{"compound": "Sn3Pt3LaBa2", "space_group": "R32", "method": "WC", "remark": "doubtful: it includes the strain energy of another functional's geometry", "energy relative to the composition-weighted average of BaPtSn and LaPtSn in their P-6m2 forms [meV/atom]": 34.28}
{"compound": "Nb2Mo3Si", "space_group": "Cmmm", "method": "HSE06", "longitudinal sound velocity vl (polycrystalline) [km s⁻¹]": 6.304, "transverse acoustic velocity vT in polycrystalline form [km s⁻¹]": 3.160, "elastic-constant Debye temperature TD [K]": 421.9}
{"compound": "Cu3Ru5", "space_group": "P-6m2", "system": "in the unit cell of Ru5Pt3", "method": "SCAN", "DOS near EF (about ±0.2 eV) [states/eV per atom]": 0.757}
{"compound": "Ga2Ru2YC", "space_group": "P4/mmm", "system": "in the unit cell of YFe2Ga2C", "method": "PBEsol", "DOS near EF (about ±0.2 eV) [states/eV per atom]": 0.486}
{"compound": "Zr2SSe3", "space_group": "Pm", "method": "LDA", "remark": "doubtful: it includes the strain energy of another functional's geometry", "enthalpy of formation [eV atom⁻¹]": -1.4}
{"compound": "CdSb-type ZnAs", "system": "uniaxially strained by -1.6% along [010]", "method": "r2SCAN", "strain energy [meV/atom]": 1.927, "uniaxial stress (tension positive) [GPa]": -1.997}
{"compound": "WHgZnO4", "space_group": "Cc", "method": "r²SCAN+rVV10", "enthalpy of formation [eV atom⁻¹]": -1.8}
{"compound": "CuInSe2", "space_group": "R-3m", "expt.": "CuInSe2 (chalcopyrite, I-42d): band gap = 1.0 eV (direct)", "method": "HSE06", "computed bandgap [eV]": 1.1}